- HfZr2Co [Cmc21]: DFT-LDA (remark: doubtful: it includes the strain energy of another functional's geometry) mixing enthalpy with respect to Cmcm Zr$_{3}$Co and Cmcm Hf$_{3}$Co 0.375 meV per atom